First-principles data

formula; symmetry; system; method; result
cubic F6K2Si; No. 225; under biaxial strain of +1% in the (001) plane; LDA; "elastic strain energy 0.557 meV/atom; average in-plane stress (tensile positive) 0.642 GPa"
Bi3SbTe6; No. 6; uniaxial [100] strain of -1.2%; rev-vdW-DF2; "elastic strain energy 0.717 meV/atom; stress along the uniaxial loading direction (positive for tension) -0.549 GPa"